| formula | system | functional | result |
|---|---|---|---|
| monoclinic HfO2 | Y(Hf)–Sn(Hf) complex, charge 0, spin 1/2, about C1 symmetry, nucleus: Hf with 7 O at 2.03 to 2.20 Å, 2.2 Å from the atom with the most spin | HSE | net spin within the atom's Voronoi cell -0.006 electrons; atomic p spin population ρ_p (PAW sphere) -0.001 electrons; d-projected spin magnetization within the atom's PAW sphere -0.005 electrons |
| 4H-SiC | Si(C)–F(C) complex, 4H polytype, charge 0, spin 1/2, on the quasi-cubic site of C and the quasi-cubic site of C, about C1 symmetry, nucleus: Si with 4 Si at 2.17 to 2.21 Å, part of the defect, 3.51 Å from the atom with the most spin | DD-PBE0 on HSE06 geometries | net spin within the atom's Voronoi cell 0.015 electrons |